tetragonal magnesium selenide (MgSe) (P42/mnm, #136) was studied in DFT-HSE06, where its computed band gap E_g equals 3.64 eV. Experimentally, MgSe (zinc blende, F-43m) has a band gap of 4.05 eV (300 K).
Within DFT-HSE06, tetragonal Rb2Cd2BiAs (P4mm, #99) is found to have a computed minimum direct band gap of 0.44 eV and a computed SOC-corrected band gap of 0.00 eV.